crystal & case & theory & remark & result \\
\hline
InGaZnO4 in the amorphous phase & O atom (bonded to 1 In, 1 Ga and 2 Zn at 1.84 to 2.29 Å), no defects, quench #7 & r2SCAN & such values missed their lab check; a learned potential made the glass & ¹⁷O C_Q -2.61 MHz; electric field gradient asymmetry parameter 0.73 \\
amorphous In-Ga-Zn-O (In:Ga:Zn = 10:1:1) & O atom (bonded to 3 In and 1 Zn; 2.55 Å from the defect) at interstitial H (charge -1; as H on metal; nearest metals In at 1.9 Å, In at 1.9 Å, In at 2.4 Å, Zn at 2.7 Å and In at 3.0 Å) & HSE06 on r2SCAN geometries & such values missed their lab check; a learned potential made the glass; usually not the lowest form at this charge & ¹⁷O C_Q 2.22 MHz \\